Computed values

According to ωB97X-D3(BJ), the reactant complex (RC) of the protolysis Nb(CH3O)5(g) + HCl(g) → Nb(CH3O)4Cl(g) + CH3OH(g) (calculated as a singlet) has a Nb-O bond length (bond that breaks during the reaction) of 1.96 Å, a MBO of the Nb–O bond that breaks in the reaction of 0.73, a H-Cl bond length (bond that breaks during the reaction) of 1.32 Å, a MBO of the H–Cl bond that breaks in the reaction of 0.89, a Nb-Cl internuclear distance for the bond formed in going from reactants to products of 4.06 Å and a Mayer bond order of the Nb–Cl bond formed in the reaction of 0.05.